Simulation summary

GdNiC2 (Amm2), (111) surface by r2SCAN meta-GGA (remark: on the GdNi side of (111), O next to Gd, H to C and Gd) -> ΔE‡_diss(H2O*, r²SCAN) 0.39 eV, H2O dissociation TS energy (r2SCAN) -0.46 eV
Ca3MoO6 (R3) by r2SCAN+rVV10 -> crystal density 3.95 g/cm³, formation energy ΔEcp relative to the most competing phases 28 meV atom⁻¹, cohesive energy per atom 5.94 eV per atom
triclinic Ca7VMo8O32 (P1) by r2SCANh (remark: the magnetic order is undecided) -> largest atomic magnetic moment 2.20 Bohr magnetons, net magnetization 0.06 T
monoclinic Cu2HgIn2S5 (Cm), Ge_Cu center by r2SCAN, against HSE06's band edges -> depth of the defect's deepest level from the nearer band edge 0.32 eV, defect luminescence band maximum 0.10 eV, classical barrier for nonradiative carrier capture 0.01 eV